r²SCAN run on zinc-blende NaCl finished: largest longitudinal piezoelectric stress coefficient e = 0.33 C/m², largest longitudinal piezoelectric strain coefficient d = 29.8 pC/N, largest longitudinal piezoelectric voltage coefficient g = 654.0 mV m/N, largest piezoelectric shear coefficient of any cut = 51.6 pC/N, hydrostatic piezoelectric coefficient = 0.0 pC/N, largest coupling k² of a plate's longitudinal thickness vibration = 11.6 %